First-principles data

Pt₂Ni₃CuAl₆ in Amm2, #38 was studied in rev-vdW-DF2 (remark: doubtful: it includes the strain energy of another functional's geometry), where its ΔEf equals -0.68 eV/atom.